| compound | symmetry | system | method | remark | result |
|---|---|---|---|---|---|
| FeO3Y | Pm-3m | at the lattice parameters of YAlO3 | PBE | - | D(E) averaged from about 0.2 eV below to about 0.2 eV above EF 0.487 states/eV per atom; spin polarization near EF -67.70 %; largest local spin magnetic moment μ_spin 2.126 μ_B |
| Si4CSn3 | Pm | at 0.5 GPa | r²SCAN+rVV10 | doubtful: the k-mesh, or the interpolation on it, may be too coarse | D(E) averaged from about 0.2 eV below to about 0.2 eV above EF 0.185 states/eV per atom |
| HgSeSnTe | - | two-dimensional crystal, +1.5% in-plane uniaxial strain perpendicular to the shortest lattice vector, other dimensions fixed | PBE | doubtful: the k-mesh, or the interpolation on it, may be too coarse | D(E) averaged from about 0.2 eV below to about 0.2 eV above EF 0.362 states/eV per atom |
| HfS4Sn | Cmmm | biaxial ε∥ = -0.8%, (001) plane | PBEsol | - | D(E) averaged from about 0.2 eV below to about 0.2 eV above EF 0.082 states/eV per atom; strain energy 1.232 meV/atom; mean biaxial stress (tension positive) -1.035 GPa |
| NiPt3Si4 | Pm | -1.5% (001) biaxial strain, out-of-plane dimension fixed | PBE | - | D(E) averaged from about 0.2 eV below to about 0.2 eV above EF 0.288 states/eV per atom; strain energy 8.487 meV/atom; mean biaxial stress (tension positive) -6.376 GPa |
| AgAl2Cu | R3m | - | PBE | - | D(E) averaged from about 0.2 eV below to about 0.2 eV above EF 0.296 states/eV per atom; direction-averaged Drude plasma frequency 7.393 eV; unscreened plasma energy in the basal plane 7.515 eV; Drude plasma energy ħω_p along the c axis 7.143 eV; (ρλ)_avg over directions 9.671 10⁻¹⁶ Ω m²; basal-plane resistivity scaling figure of merit (ρ0λ) 9.374 10⁻¹⁶ Ω m² |
| PtSn4 | Ccce | biaxial ε∥ = -3.6%, (001) plane | AM05 | - | D(E) averaged from about 0.2 eV below to about 0.2 eV above EF 0.296 states/eV per atom |
| Co2Fe2N | P4/mmm | biaxial ε∥ = -1.2%, (001) plane | LAK | - | D(E) averaged from about 0.2 eV below to about 0.2 eV above EF 0.530 states/eV per atom; spin polarization near EF -79.01 %; largest local spin magnetic moment μ_spin 2.876 μ_B |
| O4TaV | I-4m2 | - | PBEsol | - | D(E) averaged from about 0.2 eV below to about 0.2 eV above EF 0.490 states/eV per atom; spin polarization near EF 90.64 %; largest local spin magnetic moment μ_spin 1.765 μ_B |
| N5Nb2Ti3 | Immm | biaxial ε∥ = +2%, (001) plane | PBE | - | D(E) averaged from about 0.2 eV below to about 0.2 eV above EF 0.478 states/eV per atom |
| CNTaW | Pmm2 | at the lattice parameters of TaNbCN | r2SCAN | - | D(E) averaged from about 0.2 eV below to about 0.2 eV above EF 0.119 states/eV per atom |
| PdMoTe4 | P-3m1 | - | LDA | - | D(E) averaged from about 0.2 eV below to about 0.2 eV above EF 0.641 states/eV per atom |
| CaCu5-type Ni5Y | - | - | LDA (VWN) | - | D(E) averaged from about 0.2 eV below to about 0.2 eV above EF 1.275 states/eV per atom |
| MoSSnTe3 | P3m1 | - | PBE | - | D(E) averaged from about 0.2 eV below to about 0.2 eV above EF 0.379 states/eV per atom |
| TaWS4 | - | sheet | PBEsol | - | D(E) averaged from about 0.2 eV below to about 0.2 eV above EF 0.409 states/eV per atom |
| ordered Ge0.25Si0.75C | Pmm2 | biaxial ε∥ = -3%, (001) plane | r²SCAN+rVV10 | - | D(E) averaged from about 0.2 eV below to about 0.2 eV above EF 0.184 states/eV per atom; strain energy 25.33 meV/atom; mean biaxial stress (tension positive) -12.63 GPa |
| AsIn | Fm-3m | at the lattice parameters of InSb | RPBE | - | D(E) averaged from about 0.2 eV below to about 0.2 eV above EF 0.834 states/eV per atom; average electron speed at the Fermi level 6.716 10⁵ m/s |
| hcp Cu | - | - | SCAN | - | D(E) averaged from about 0.2 eV below to about 0.2 eV above EF 0.309 states/eV per atom; average electron speed at the Fermi level 10.38 10⁵ m/s |
| F2N2PbSi | Cmmm | at 5 GPa | PBE | doubtful | D(E) averaged from about 0.2 eV below to about 0.2 eV above EF 0.621 states/eV per atom |
| alpha-Ga | - | biaxial ε∥ = +2.4%, (100) plane | PBE+rVV10L | - | D(E) averaged from about 0.2 eV below to about 0.2 eV above EF 0.218 states/eV per atom; strain energy 4.356 meV/atom; mean biaxial stress (tension positive) 1.626 GPa |
| Si4TiW | Amm2 | +2% [100] uniaxial strain | r2SCAN | - | D(E) averaged from about 0.2 eV below to about 0.2 eV above EF 0.462 states/eV per atom |
| NbO6Pb2Sn | I4/m | at the lattice parameters of Ba2NbSnO6 | PBEsol | - | D(E) averaged from about 0.2 eV below to about 0.2 eV above EF 0.165 states/eV per atom |
| Al2C2Mo3Ti | P3m1 | +1% [0001] uniaxial strain | LDA | doubtful: the k-mesh, or the interpolation on it, may be too coarse | D(E) averaged from about 0.2 eV below to about 0.2 eV above EF 0.387 states/eV per atom |
| tetragonal Si2W | I4/mmm | - | rSCAN | - | D(E) averaged from about 0.2 eV below to about 0.2 eV above EF 0.068 states/eV per atom |